Simulation summary

* PtSnS (Pca2_1, no. 29): r2SCAN mean linear thermal expansion at 300 K in the full quasi-harmonic approximation by r2SCAN 8.3 10⁻⁶/K, share of the positive part of the expansion at 300 K that modes with a negative Grüneisen parameter cancel, by r2SCAN 0.00 %
* corundum-type Mg4Ta2O9: r2SCAN mean linear thermal expansion at 300 K in the full quasi-harmonic approximation by r2SCAN 8.3 10⁻⁶/K, share of the positive part of the expansion at 300 K that modes with a negative Grüneisen parameter cancel, by r2SCAN 0.00 %
* Lu2MgS4 (Fd-3m): r2SCAN+rVV10 mean linear thermal expansion at 300 K in the full quasi-harmonic approximation by r2SCAN 6.7 10⁻⁶/K, share of the positive part of the expansion at 300 K that modes with a negative Grüneisen parameter cancel, by r2SCAN 12 %
* YAlO3 (Pnma): r2SCAN mean linear thermal expansion at 300 K in the full quasi-harmonic approximation by r2SCAN 7.1 10⁻⁶/K, share of the positive part of the expansion at 300 K that modes with a negative Grüneisen parameter cancel, by r2SCAN 0.00 %; vs observed: linear thermal expansion coefficient = 9 10⁻⁶/K (perovskite, single crystal)
* Ca2LaSi4 (Immm, no. 71): r2SCAN mean linear thermal expansion at 300 K in the full quasi-harmonic approximation by r2SCAN 14.0 10⁻⁶/K, share of the positive part of the expansion at 300 K that modes with a negative Grüneisen parameter cancel, by r2SCAN 0.00 %
* Sc5Se6 (C2/m): r2SCAN mean linear thermal expansion at 300 K in the full quasi-harmonic approximation by r2SCAN 13.3 10⁻⁶/K, share of the positive part of the expansion at 300 K that modes with a negative Grüneisen parameter cancel, by r2SCAN 0.00 %
* MgTi4N5 (I4/m, no. 87): r2SCAN mean linear thermal expansion at 300 K in the full quasi-harmonic approximation by r2SCAN 8.1 10⁻⁶/K, share of the positive part of the expansion at 300 K that modes with a negative Grüneisen parameter cancel, by r2SCAN 0.00 %
* HfZrRu2 (Fm-3m, no. 225): r2SCAN mean linear thermal expansion at 300 K in the full quasi-harmonic approximation by r2SCAN 6.4 10⁻⁶/K, share of the positive part of the expansion at 300 K that modes with a negative Grüneisen parameter cancel, by r2SCAN 0.00 %